Calculations on the (110) face of Si2C (#141) (5.7 Å film) with HSE06 (remark: doubtful: it includes the strain energy of another functional's geometry) yield a surface energy σ of 2.3 J/m².

Calculations on the (100) face of Ti4NbN4 (#87) (6.7 Å film) with r²SCAN+rVV10 yield a surface energy σ of 2.7 J/m².

Calculations on the (100) face of KCaAs (#129) (7.6 Å film) with LDA (remark: doubtful: it includes the strain energy of another functional's geometry) yield a surface energy σ of 0.6 J/m².

With r²SCAN, we obtain for the (100) face of VNi3 (#59) (4.0 Å film) a surface energy σ of 2.5 J/m².